Q: What does DD-PBE0 on HSE06 geometries give for the complex formed by a Lu-on-Hf substitution and a Lu-on-Hf substitution in baddeleyite-type HfO2 (charge -1, spin 1/2, about C1 symmetry, nucleus: O with 2 Hf at 2.00 to 2.09 Å and 1 Lu at 2.16 Å, 2.81 Å from the atom with the most spin) (remark: this charge is never the stable one)?
A: The ¹⁷O A_iso is -5.40 MHz, the ¹⁷O anisotropic HFCC A_aniso (A∥ = A_iso + 2A_aniso) is -5.15 MHz, the ¹⁷O quadrupolar coupling constant CQ is 1.06 MHz and the atomic spin population (Voronoi partitioning) is 0.028 electrons.

Q: What does r²SCAN on HSE06 geometries give for the complex formed by a C-on-O substitution and an interstitial Cu atom in sapphire (Al2O3) (charge 0, spin 1/2, about C1 symmetry, nucleus: O with 4 Al at 1.85 to 2.10 Å and 1 Cu at 2.10 Å, 2.1 Å from the atom with the most spin) (remark: in a test radical the isotropic part was over 25% off the all-electron value)?
A: The ¹⁷O A_iso is -23.0 MHz and the ¹⁷O anisotropic HFCC A_aniso (A∥ = A_iso + 2A_aniso) is -5.98 MHz.